First-principles data

Q: What does r²SCAN give for MoAsP (space group Cmc2₁, #36)?
A: The formation energy per atom is -0.43 eV/atom.

Task: estimate the r²SCAN result for Sr2BiSbO6 (space group R-3).
Answer: formation energy per atom -2.22 eV/atom